r2SCAN-D4//PBE0-D3(BJ) predicts that the gas-phase reaction RuF5 + H2 → RuHF4 + HF (remark: not checked against measurements; oxidative addition wasn't searched) has a one-step enthalpic barrier at 298 K, measured from the isolated reactants of 37.7 kJ mol⁻¹.
HSE06 (relaxed in HSE06) gives an interstitial H2 molecule in amorphous In-Ga-Zn oxide (In:Ga:Zn = 3:1:2) (remark: a learned potential made the glass; not checked against measurements) a standard deviation across sites next to voids of the minimum single-hop activation energy for H2 → M–H + OH (q = 0) of 0.24 eV and a standard deviation of the lowest single-hop H2 migration barrier over void-adjacent sites in charge state 0 of 0.46 eV.
r2SCAN ΔSCF on r2SCAN+rVV10 geometries gives a C atom (in a molecule with no bond to the surface; bonded to 2 H and 2 C) of intact adsorbed Si(nPr)Cl3 on amorphous SiO2 with a surface OH density of 4.1 nm⁻² (coverage 0.69 per nm²) (remark: its lab check passed, but had no case like this; one small patch, and a learned potential made the glass; the surface is metastable, as it has a lower form) a C 1s binding energy (referenced to the vacuum level of the adsorbate-free surface, calibrated to one measured line) of 290.18 eV.
DFT-HSE06 predicts that a single H substituting for one O in amorphous In–Zn oxide of composition In:Zn = 5:1 (mean over sites, Fermi level at the conduction band minimum, against ½O2 and ½H2) (remark: a learned potential made the glass; not checked against measurements; some of its traps are shallow in r2SCAN, and may ionise in a larger cell) has a ΔE_f (charge -1) of 4.64 eV.
DFT-HSE06 gives orthorhombic Ga1 La1 Pt1 (space group Pnma) (r2SCAN structure, axes b < a < c) a (ρ₀λ)_a, constant mean free path of 23.5 ×10⁻¹⁶ Ω m², a (ρ₀λ)_b, constant mean free path of 20.3 ×10⁻¹⁶ Ω m², a ρλ along the c axis at constant λ of 27.5 ×10⁻¹⁶ Ω m² and a product of bulk resistivity and electron mean free path ρ_0λ (constant λ, conductivity averaged over directions) of 23.4 ×10⁻¹⁶ Ω m².
binary-encounter-Bethe (BEB) theory on Hartree-Fock orbitals with an ωB97M-V threshold predicts that gaseous IF5 (name: iodine pentafluoride) (remark: not checked against measurements) has a peak electron-impact TICS of 7.80 Å² and an electron energy at the ionization cross section maximum of 121 eV.
PBE0-D3(BJ) predicts that gaseous SiMeF3 has a dipole moment μ of 2.43 D, a HOMO energy level of -10.46 eV, a theoretical frontier orbital energy gap of 10.09 eV, a zero point energy of 121.4 kJ mol⁻¹, a standard-state entropy at 298 K of 315 J/(mol K) and a calculated harmonic wavenumber of the strongest IR absorption band of 979 cm^-1.
DD-r2SCAN gives the Ti_{Hf}–O_{i} complex in m-HfO2 (in its lowest form at each charge) (remark: not checked against measurements) a relaxation volume in charge state 0 of -3.9 Å³, a slope of the defect formation energy versus biaxial strain in the (001) plane (tensile positive) for charge state 0 of 97 meV/% and a formation energy change per unit tensile strain under [100] uniaxial stress, defect charge 0 of 66 meV/%.